Simulation summary

According to r²SCAN with semicore states, a Zn atom (bonded to 4 O at 1.90 to 2.01 Å) in gallium zinc oxide (amorphous, 1 Ga per 1 Zn) (pristine structure from quench run 7) (remark: such values missed their lab check; a learned potential made the glass) has a C_Q (e²qQ/h) of ⁶⁷Zn of 21.7 MHz.
At the DD-PBE0 on HSE06 geometries level, Be_B in h-BN (at the measured lattice, charge 0, spin 1/2, about C2v symmetry, nucleus: Be with 3 N at 1.54 to 1.58 Å, part of the defect, 1.58 Å from the atom with the most spin) shows an isotropic ⁹Be HFCC a_iso of 4.03 MHz, a ⁹Be anisotropic hyperfine parameter b (A∥ = a + 2b) of -0.92 MHz, a CQ(⁹Be) of 2.41 MHz and an atomic spin population (Voronoi partitioning) of -0.009 electrons.
At the HSE06//r²SCAN+rVV10 level, the reaction OH(surface) + 1/2 Br2(g) → Br(surface) + 1/2 O2(g) + 1/2 H2(g) on β-Si3N4(0001) with 6.0 OH and 6.0 NH per nm², after replacing 4.0 OH per nm² by Br (1.50 nm² surface cell) (remark: not checked against measurements; the starting surface has a lower form) shows a mean reaction energy between zero coverage and this coverage of 2.44 eV.
According to r²SCAN+rVV10, CO2 on NH2/H-terminated Si(100)-(2×1), one of each per dimer, with the NH2 groups all on one side of the dimer row (molecular adsorption, coverage 0.85 nm⁻²) (remark: at best metastable, as a reacted form is lower in r2SCAN+rVV10) has a distortion energy of the surface on adsorption of 0.02 eV, a distortion energy of the adsorbate, E_dist,ads of 0.01 eV, an interaction energy between the distorted adsorbate and distorted surface of -0.29 eV, a nonlocal dispersion contribution to the adsorption energy of -0.11 eV, a ZPE change on adsorption of 0.02 eV and a harmonic wavenumber of the highest-frequency adsorbate mode of 2402 cm⁻¹.
At the r2SCAN level, a Ga atom (bonded to 4 O; 3.08 Å from the defect) at an O vacancy (charge +2; the missing O was bonded to 4 Ga; nearest metals Ga at 2.1 Å, Ga at 2.3 Å, Ga at 2.4 Å, Ga at 2.7 Å and Ga at 3.1 Å) in indium gallium oxide (amorphous, 1 In per 5 Ga) (remark: such values missed their lab check; a learned potential made the glass; includes a lasting rearrangement of the glass) shows a ⁷¹Ga QCC (C_Q) of 17.1 MHz and an asymmetry ηQ of the quadrupole coupling tensor of 0.68.
At the collision-limit rate theory on ωB97M-V//ωB97X-D3(BJ) level, the gas-phase reaction In(NH2)Cl2 + NH3 → In(NH2)2Cl + HCl (remark: this method missed its lab check on rates; no saddle was found, and the real rate may be far lower) shows a log10 rate constant (upper bound, cm3 molecule-1 s-1, 100 °C, high-P limit) of -23.1, a log10 rate constant (upper bound, cm3 molecule-1 s-1, 200 °C, high-P limit) of -20.1, a log10 rate constant (upper bound, cm3 molecule-1 s-1, 300 °C, high-P limit) of -18.1 and a log10 rate constant (upper bound, cm3 molecule-1 s-1, 400 °C, high-P limit) of -16.7.
According to harmonic transition-state theory on RPBE//rev-vdW-DF2, Si2H6(ads) → SiH3SiH2(ads) + H(ads) on Si-terminated CoSi2(111), PF3-precovered at 1.8 nm⁻² (surface cell area 1.12 nm²) (remark: an adsorbed state may be short-lived; the barrier may be far too high, as the top wasn't joined to the reactant; no saddle, as the path falls straight to the products) has a log10 of the site-normalized backward rate constant in s⁻¹ at unit coverages, 300 °C of 3.2.
According to r²SCAN on HSE06 geometries, a nearest-neighbor Vac_O–La_Zr pair in tetragonal ZrSiO4 (I4_1/amd, #141) (charge +2, spin 1/2, about C1 symmetry, nucleus: Zr with 8 O at 2.05 to 2.31 Å, 2.12 Å from the atom with the most spin) (remark: the defect's images may have set the spin's place; the isotropic part is numerically unsure by about 3 MHz; the isotropic part lacks core polarization; in a test radical the isotropic part was over 25% off the all-electron value) has a ⁹¹Zr isotropic hyperfine coupling constant of 9.08 MHz.
According to r2SCAN, Si on Hf's site near the interface of Hf0.5Zr0.5O2/SiO2 on Si(001) (0.8 Å into the amorphous SiO2 from interface 2, the first interface of SiO2 with Hf0.5Zr0.5O2, at a site bonded to 5 O) (remark: one site in one model; a metastable level in HSE06; the same calculation in HSE06 missed its lab check) has a -1/-2 CTL with respect to the VBM of Si of 0.70 eV.
At the r2SCAN level, the 11 O atoms (those within 4 Å of the defect) at interstitial H (charge -1; as H on metal; nearest metals In at 1.8 Å, In at 2.3 Å, In at 2.5 Å, In at 3.1 Å and In at 3.1 Å) in indium zinc oxide (amorphous, 5 In per 1 Zn) (remark: not checked against measurements; a learned potential made the glass; usually not the lowest form at this charge; includes a lasting rearrangement of the glass; without the cell's charged background, about 0.2 eV higher per unit of positive charge) shows a mean initial-state chemical shift in O 1s binding energy with respect to the same sites in the defect-free host of -0.10 eV.
At the r²SCAN on r²SCAN+rVV10 geometries level, a surface Hf atom (bonded to 3 O and 3 F, and to F of the adsorbate; 2.7 Å below the adsorbate-free surface's top heavy atom) beside intact adsorbed XeF2 on amorphous HfO2 with 6.7 F atoms/nm² (surface concentration Γ = 0.84 nm⁻²) (remark: one small patch, and a learned potential made the glass; the surface is metastable, as it has a lower form; at best metastable, as a reacted form is lower) shows a Bader atomic charge q(Hf) in the electronic ground state of 2.71 e and a final-state Bader charge of Hf, including the core-hole charge of 2.89 e.
According to HSE06, Fe_i in monoclinic Ga2O3 (+3 charge state with 5 unpaired e⁻) (remark: rough, as a distortion around the defect is nearly unstable) has a longitudinal force constant ΦL(Fe–O) for the 2 O atoms nearest to Fe of 13.5 eV/Å², a Fe–O stretching force constant for the 3rd nearest O atom of 8.1 eV/Å², a spring constant along the line from iron to the 4th closest oxygen atom of 2.2 eV/Å² and a Fe–O stretching force constant for the 5th to 6th nearest O atoms of -0.8 eV/Å².
According to r²SCAN+rVV10//rev-vdW-DF2, the reaction Ni(CH2CHCH2)(Cp)* → Ni(CH2CCH2)(Cp)* + H* on Ni-terminated δ-Ni2Si(100) (axes b < a < c) precovered with 7.6 H per nm² (surface cell area 1.05 nm²) (remark: the same calculation in rev-vdW-DF2 missed its lab check on clean surfaces' barriers; the surface itself rearranges; the layer rearranges into a higher form than its reference, and a lower one may exist; only an estimate, as no saddle converged; it binds differently on the clean surface) has an ETS(covered) − ETS(clean), both relative to the gas phase of 0.80 eV.
According to HSE06//r²SCAN+rVV10, the removal of one surface atom as GeCl4(g) on Ge(111) bearing one Cl per top Ge atom, following adsorption of 6.4 Cl per nm² (1.25 nm² surface cell) (remark: not checked against measurements; a rebuilt layer, which a real surface needn't reach; an upper bound) has an energy cost of removal at the easiest site found, with any ligands abstracted from the surface of 0.56 eV.
According to rev-vdW-DF2, Co(CO)3(NO) on Al/Co-terminated CoAl(110) with 3.3 preadsorbed C2H5 per nm² (surface cell area 0.91 nm²) has a nearest surface Co distance from adsorbate O of 2.17 Å, a d_max(Co-C) within the adsorbate of 2.09 Å, a d_max(C-O) within the adsorbate of 1.19 Å, an intramolecular Co–N bond length of the adsorbed species of 1.88 Å and an intramolecular N–O bond length of the adsorbed species of 1.52 Å.
At the HSE06 on r²SCAN geometries level, a Zn atom (bonded to 5 O; 3.64 Å from the defect) at interstitial H (charge +1; as a hydroxyl; nearest metals Zn at 2.3 Å, Ga at 2.6 Å, In at 2.6 Å, In at 2.7 Å and Ga at 2.9 Å) in a-In–Ga–Zn–O with cation ratio In:Ga:Zn = 2:3:1 (remark: such values missed their lab check; a learned potential made the glass; the sign means little, as η is near 1) shows a C_Q (e²qQ/h) of ⁶⁷Zn of -6.1 MHz.
At the LAK on r²SCAN geometries level, an O atom (bonded to 1 In and 3 Zn at 1.96 to 2.16 Å) in amorphous In-Zn oxide (In:Zn = 1:2) (defect-free, quenched sample 5) (remark: such values missed their lab check; a learned potential made the glass) shows a ¹⁷O QCC (C_Q) of 0.65 MHz.
At the PBEsol level, diffusion of H atoms along the Σ5 (210) symmetric tilt grain boundary ([001] tilt axis) in bcc Mo (remark: the same calculation in r2SCAN missed its lab check) shows a segregation energy from the energetically most favorable site in bulk molybdenum (negative if exothermic) of -0.93 eV.
According to LAK on r²SCAN geometries, an In atom (bonded to 5 O; 3.94 Å from the defect) at an O vacancy with one H 3.8 Å away (charge -1; as H on metal; the missing O was bonded to 3 In and 1 Zn; the metals nearest to the vacant site are Zn at 1.8 Å, In at 1.8 Å, In at 2.2 Å, Zn at 2.9 Å and In at 3.2 Å) in indium zinc oxide (amorphous, 2 In per 1 Zn) (remark: such values missed their lab check, which had only other elements; a learned potential made the glass; it may ionize in a larger cell; metals trap two of the electrons, and in HSE06 such forms are almost never as stable as charge +1) has a ¹¹⁵In quadrupolar coupling constant C_Q of 321 MHz.
According to optB88-vdW//rev-vdW-DF2, the reaction CHCCHO* → CHCCH* + O* on Rh(100) (remark: the same calculation in rev-vdW-DF2 missed its lab check) has an activation energy from the adsorbed reactant of 1.12 eV and a transition-state energy relative to the gas-phase reactant of -2.76 eV.
According to HSE06, a V_O–S complex near the a-Al2O3/β-Ga2O3(-201) interface (a-Al2O3 side of interface 1, d = 1.1 Å) (remark: one site in one model; a metastable level; the passivant doesn't stay bonded at the defect; includes a wider rearrangement of the stack; its depth differs with its charge; this method missed its lab check) has a thermodynamic transition level ε(+6/+5) relative to the β-Ga2O3 VBM of 2.74 eV.
At the r2SCAN level, Al on Ti's site next to interstitial H in rutile TiO2 (P42/mnm) (charge 0, C1 symmetry, local vibrational mode: the 2nd highest of 2, a bend or wag of H across its bond to O) (remark: the perfect host has unstable modes in r2SCAN) shows a proportion of the vibrational mode's kinetic energy localised on the hydrogen of the defect of 0.93, a fraction of the mode's kinetic energy on one O atom 0.98 Å from the defect H atom of 0.03 and an angle of the mode eigenvector to the crystallographic c axis at the defect's hydrogen atom of 83 deg.
At the ωB97M-V/SMD//B3LYP-D4 with 12 explicit outer waters level, [Co(C8H4O4)(H2O)5] in water (octahedral, quartet, ligand bound by 1 carboxyl O; ligand, in any protonation state: phthalate) shows a summed IAO partial charge of the outer waters of -0.03 e.
According to TASK, interstitial Na near the interface of Si4O5N2 on Si(001) (1.4 Å into the amorphous Si4O5N2 from interface 2, bonded to 6 O at charge +1) (remark: one site in one model; shallow levels aren't counted) has a thermodynamically stable charge state across the entire band gap of Si of 1 e.